{"compound": "InGa4N5", "space_group": "Imm2", "system": "neutral Ga-site vacancy (V_Ga) (site 2 of 2), 30-atom supercell", "method": "HSE06 hybrid DFT", "theoretical gap between filled and empty levels [eV]": 0.884, "net spin moment of the cell [μB]": 3, "largest spin moment on one atom [μB]": 0.689}
{"compound": "B20 CoSi", "system": "Sb on the Co site (Sb_Co), doped with 12.5% antimony", "method": "DFT (PBEsol)", "theoretical gap between filled and empty levels [eV]": 0.000}
{"compound": "HgCrF6", "space_group": "R-3", "method": "GW (G0W0 from r2SCAN)", "theoretical gap between filled and empty levels [eV]": 2.800}
{"compound": "Ga2Al4P3Sb3", "space_group": "P-4m2", "system": "neutral Al-site vacancy (V_Al) (site 2 of 2), 24-atom supercell", "method": "SCAN+rVV10", "theoretical gap between filled and empty levels [eV]": 0.000}
{"compound": "Sr2BeP2", "space_group": "Cmc21", "system": "neutral Li interstitial (Li_i), 30-atom supercell", "method": "r2SCAN meta-GGA", "theoretical gap between filled and empty levels [eV]": 0.000}
{"compound": "corundum-type In2S3", "system": "Re on the In site (Re_In), 1 in every 12 substituted", "method": "BLYP", "theoretical gap between filled and empty levels [eV]": 0.000}
{"compound": "GeSi5C5Sn", "space_group": "P2", "method": "DFT (PBEsol)", "theoretical gap between filled and empty levels [eV]": 0.000}
{"compound": "hexagonal InGaO3", "space_group": "P63/mmc", "system": "B on the Ga site (B_Ga), 1 in every 6 substituted", "method": "GW (G0W0 from r2SCAN)", "theoretical gap between filled and empty levels [eV]": 2.680}
{"compound": "CdTiO3", "space_group": "Pmc21", "system": "neutral Ti-site vacancy (V_Ti), 40-atom supercell", "method": "HSE06 hybrid DFT", "theoretical gap between filled and empty levels [eV]": 0.321, "net spin moment of the cell [μB]": 4, "largest spin moment on one atom [μB]": 0.745}
{"compound": "MgBeZn2Te4", "space_group": "P3m1", "system": "Ga on the Zn site (Ga_Zn) (site 1 of 2), 1 in every 8 substituted", "method": "HSE06 hybrid DFT", "theoretical gap between filled and empty levels [eV]": 0.000}
{"compound": "LaRhC2", "space_group": "P41", "system": "neutral Rh-site vacancy (V_Rh), 32-atom supercell", "method": "r2SCAN+rVV10+SOC", "theoretical gap between filled and empty levels [eV]": 0.000}
{"compound": "Cd5S3Se2", "space_group": "Immm", "system": "Bi on the S site (Bi_S) (site 1 of 2), 1 in every 9 substituted", "method": "r2SCAN meta-GGA", "theoretical gap between filled and empty levels [eV]": 0.000}
{"compound": "In3GaAl4P8", "space_group": "P3m1", "system": "Ge on the Al site (Ge_Al) (site 2 of 4), 1 in every 12 substituted", "method": "HSE06 hybrid DFT", "theoretical gap between filled and empty levels [eV]": 0.000, "largest spin moment on one atom [μB]": 0.125}
{"compound": "Zn2Sn2P3Sb", "space_group": "C2", "system": "Si substituting for Sb, 1 in 4", "method": "SOGGA11", "theoretical gap between filled and empty levels [eV]": 0.000}
{"compound": "IrAsTe", "space_group": "P21/c", "method": "optB88-vdW", "theoretical gap between filled and empty levels [eV]": 0.173}
{"compound": "rock-salt SnTe", "space_group": "Fm-3m", "system": "P on the Sn site (P_Sn), 1 in every 16 substituted", "method": "AM05", "theoretical gap between filled and empty levels [eV]": 0.000}